DFT results

Task: estimate the RPBE result for a (0 0 1) slab of Ni<sub>3</sub>Sn [Pmmn].
Answer: RPBE adsorption energy of OH 0.49 eV, chlorine adsorption energy calculated with the RPBE functional -0.51 eV and ΔE_Cl* − ΔE_OH* from RPBE -0.99 eV

Task: estimate the r2SCAN meta-GGA result for a (3 1 2) slab of YNi<sub>3</sub>P<sub>2</sub> [Pmmn] (slab: large).
Answer: DFT-r2SCAN adsorption energy of atomic nitrogen -0.99 eV, DFT-r2SCAN adsorption energy of atomic oxygen -2.21 eV and r2SCAN adsorption energy of N relative to that of O 1.222 eV

Q: What does r2SCAN+rVV10 give for MgTiNi<sub>2</sub>Sb<sub>2</sub> [I-42d]?
A: The K<sub>0</sub> is 119 GPa.

Task: estimate the r2SCAN meta-GGA result for Ba<sub>3</sub>SnO<sub>5</sub> [I4/mcm].
Answer: formation energy from the elements -2.53 eV atom⁻¹

Q: What does RPBE give for a (3 0 1) slab of Co<sub>4</sub>Pt<sub>5</sub> [I4/mmm]?
A: The hydrogen adsorption energy calculated with the RPBE functional is -0.35 eV, the RPBE adsorption energy of OH is -0.20 eV and the ΔE_H* − ΔE_OH* from RPBE is -0.15 eV.

Q: What does HSE06 hybrid DFT give for KLuGe<sub>2</sub>O<sub>6</sub> [C2/c]?
A: The calculated band gap is 5.42 eV.

Task: estimate the r2SCAN meta-GGA result for Zr<sub>6</sub>Ti<sub>4</sub>Al<sub>3</sub>Sb<sub>3</sub> [P-62m].
Answer: formation energy from the elements -0.64 eV atom⁻¹

Task: estimate the r2SCAN+rVV10 result for YScSe<sub>2</sub> [R3m].
Answer: D<sub>calc</sub> 5.49 g cm⁻³, energy above the lowest-energy combination of other phases 12 meV atom⁻¹, energy of cohesion 5.43 eV atom⁻¹ and density of states at the Fermi level 0.25 per eV per atom

Task: estimate the r2SCAN meta-GGA result for Mg<sub>4</sub>CdS<sub>5</sub> [I-4m2].
Answer: donor level depth E<sub>C</sub> − E<sub>D</sub> (hydrogenic model) 100.1 meV, orbit radius of a donor electron in the hydrogenic model 10.8 angstrom and effective static dielectric constant seen by a point charge 6.7

Task: estimate the r2SCAN+U result for Mn2Sn3O8 [C2/m] (element: O, face: (0 0 1)).
Answer: energy to create one oxygen vacancy on a crystal facet 1.30 eV

Task: estimate the GGA-PBEsol result for a (11-22) slab of niccolite (NiAs) (spin polarisation off).
Answer: γ<sub>surf</sub> 1.03 J m-2

Task: estimate the HSE06 hybrid DFT result for LiMnVO<sub>4</sub> [Cmcm].
Answer: largest local moment 4.23 μ_B, saturation magnetisation μ_0M_s 0.00 T and energy of the lowest non-ferromagnetic order relative to the ferromagnetic state -16 meV per magnetic atom

Q: What does r2SCAN+rVV10 give for TaMoN [P4/nmm]?
A: The D<sub>calc</sub> is 13.14 g cm⁻³, the energy above the lowest-energy combination of other phases is 12 meV atom⁻¹, the energy of cohesion is 7.32 eV atom⁻¹ and the density of states at the Fermi level is 0.23 per eV per atom.

Task: estimate the r2SCAN meta-GGA result for Ca<sub>2</sub>BiMnO<sub>6</sub> [P2<sub>1</sub>/c].
Answer: formation energy from the elements -2.25 eV atom⁻¹

Q: What does r2SCAN+rVV10 give for Ra<sub>5</sub>Nb<sub>4</sub>O<sub>15</sub> [P-3m1]?
A: The formation energy from the elements is -3.19 eV atom⁻¹.

Task: estimate the r2SCAN+rVV10 result for a (1 1 0) slab of half-Heusler YbPtSb.
Answer: work function Φ 3.74 eV